Computed values

According to r²SCAN, Ho$_{3}$CoO$_{6}$ [Cmc2$_{1}$] has a mass per unit volume of 8.31 g/cm³ and a decomposition energy (negative if stable) of 46 meV/atom.
At the r²SCAN level, LuPtIn [P-62m] shows a mass per unit volume of 12.93 g/cm³, a decomposition energy (negative if stable) of -59 meV/atom, an atomisation energy per atom of 5.22 eV/atom and a D(E$_{F}$) of 0.67 per eV per atom.
At the HSE level, LiPmTe$_{2}$ [R$\bar{3}$m] shows a mass per unit volume of 5.65 g/cm³ and a decomposition energy (negative if stable) of -8 meV/atom.
At the r2SCAN+rVV10 level, ordered BeTe$_{0.6}$Se$_{0.4}$ [I$\bar{4}$m2] shows a mass per unit volume of 4.79 g/cm³, a decomposition energy (negative if stable) of 34 meV/atom and an atomisation energy per atom of 3.85 eV/atom.
At the r²SCAN level, Li$_{8}$RhO$_{6}$ [R$\bar{3}$] shows a mass per unit volume of 3.40 g/cm³, a decomposition energy (negative if stable) of 9 meV/atom and an atomisation energy per atom of 4.15 eV/atom.
According to r²SCAN, Ag2HgSnTe2S2 [C2, no. 5] has a mass per unit volume of 6.12 g/cm³, a decomposition energy (negative if stable) of 50 meV/atom and an atomisation energy per atom of 2.70 eV/atom.
According to r²SCAN, KSn$_{2}$ [P6$_{3}$/mmc] has a mass per unit volume of 4.92 g/cm³, a decomposition energy (negative if stable) of 49 meV/atom, an atomisation energy per atom of 2.67 eV/atom and a D(E$_{F}$) of 0.39 per eV per atom.
According to r2SCAN+rVV10, Lu3NiRhIn4 [P-6] has a mass per unit volume of 10.19 g/cm³, a decomposition energy (negative if stable) of 23 meV/atom, an atomisation energy per atom of 4.54 eV/atom and a D(E$_{F}$) of 0.43 per eV per atom.
At the r2SCAN+rVV10 level, cubic spinel ZnGa$_{2}$O$_{4}$ shows a mass per unit volume of 6.23 g/cm³, a decomposition energy (negative if stable) of -61 meV/atom and an atomisation energy per atom of 4.81 eV/atom. In the lab, it shows a density of 6.1544 g/cm³.
According to r²SCAN, SnP$_{4}$O$_{12}$ [Pbcn] has a mass per unit volume of 3.02 g/cm³, a decomposition energy (negative if stable) of 19 meV/atom and an atomisation energy per atom of 5.16 eV/atom.
At the r²SCAN level, FeCo$_{6}$ [R$\bar{3}$] shows a mass per unit volume of 8.88 g/cm³, a decomposition energy (negative if stable) of 59 meV/atom, an atomisation energy per atom of 4.72 eV/atom and a D(E$_{F}$) of 0.73 per eV per atom.
According to r²SCAN, PdCd$_{2}$Ga [F$\bar{4}$3m] has a mass per unit volume of 9.38 g/cm³, a decomposition energy (negative if stable) of 191 meV/atom, an atomisation energy per atom of 2.41 eV/atom and a D(E$_{F}$) of 0.23 per eV per atom.
At the r²SCAN level, L12 Cu$_{3}$Al shows a mass per unit volume of 7.46 g/cm³, a decomposition energy (negative if stable) of 12 meV/atom and a D(E$_{F}$) of 0.28 per eV per atom.
At the r²SCAN level, AgZn$_{3}$InS$_{5}$ [P1] shows a mass per unit volume of 4.48 g/cm³, a decomposition energy (negative if stable) of 15 meV/atom and an atomisation energy per atom of 3.24 eV/atom.
According to r²SCAN, CrRu$_{3}$ [P6$_{3}$/mmc] has a mass per unit volume of 11.00 g/cm³, a decomposition energy (negative if stable) of 41 meV/atom, an atomisation energy per atom of 5.55 eV/atom and a D(E$_{F}$) of 0.76 per eV per atom.
According to r²SCAN, Al4CON2 [I-42m] has a mass per unit volume of 3.16 g/cm³, a decomposition energy (negative if stable) of 73 meV/atom and an atomisation energy per atom of 5.80 eV/atom.
At the r2SCAN+rVV10 level, wurtz-stannite Cu$_{2}$MgSiS$_{4}$ shows a mass per unit volume of 3.47 g/cm³, a decomposition energy (negative if stable) of 8 meV/atom and an atomisation energy per atom of 4.24 eV/atom. In the lab, it shows a density of 3.392 g/cm³ (orthorhombic, from X-ray cell).
According to r2SCAN+rVV10, GeF$_{4}$ [I$\bar{4}$3m] has a mass per unit volume of 3.37 g/cm³, a decomposition energy (negative if stable) of 25 meV/atom and an atomisation energy per atom of 4.07 eV/atom. When GeF4 (I-43m) is measured, the density is 3.148 g/cm³ (solid).
At the r²SCAN level, TiCuIn [Cmcm] shows a mass per unit volume of 7.64 g/cm³, a decomposition energy (negative if stable) of 43 meV/atom, an atomisation energy per atom of 3.82 eV/atom and a D(E$_{F}$) of 0.47 per eV per atom.
At the r2SCAN+rVV10 level, chalcopyrite CdSnP$_{2}$ [I$\bar{4}$2d] shows a mass per unit volume of 4.83 g/cm³, a decomposition energy (negative if stable) of -31 meV/atom and an atomisation energy per atom of 3.13 eV/atom. In experiments on CdSnP2 (I-42d), the density is 4.85 g/cm³ (chalcopyrite, 298 K, X-ray).
At the r²SCAN level, Cu$_{8}$In [I4/mmm] shows a mass per unit volume of 9.19 g/cm³, a decomposition energy (negative if stable) of 32 meV/atom, an atomisation energy per atom of 3.71 eV/atom and a D(E$_{F}$) of 0.30 per eV per atom.
According to r²SCAN, Cu$_{4}$TiS$_{4}$ [I$\bar{4}$2m] has a mass per unit volume of 4.62 g/cm³, a decomposition energy (negative if stable) of -51 meV/atom and an atomisation energy per atom of 4.29 eV/atom.
At the r2SCAN+U level, AgCu$_{6}$VMo$_{5}$O$_{24}$ [P1] shows a mass per unit volume of 4.50 g/cm³ and a decomposition energy (negative if stable) of 12 meV/atom.
At the r²SCAN level, LaCuGaGe [Cmcm] shows a mass per unit volume of 7.16 g/cm³, a decomposition energy (negative if stable) of 4 meV/atom, an atomisation energy per atom of 4.32 eV/atom and a D(E$_{F}$) of 0.41 per eV per atom.